First-principles data

rhombohedral TlO3Br in R3m, no. 160; PBEsol; maximum zone-centre vibrational frequency of the computational cell 781.1 cm-1